With r²SCAN, we obtain for O_i defect in amorphous In-Ga-Zn oxide, cation ratio In:Ga:Zn = 1:1:2 (charge 0, as a peroxide ion, with O bonded to Ga at 1.93 Å, Zn at 2.04 Å, and O bonded to Ga at 1.89 Å, Zn at 1.97 Å) (remark: a learned potential made the glass; the holes would rather be in the valence band) a distance between the two bonded oxygen atoms of 1.480 Å, an ω_max of the defect (harmonic, host fixed) of 866 cm⁻¹ and a ⟨q_Bader⟩ of those O atoms of -0.70 e.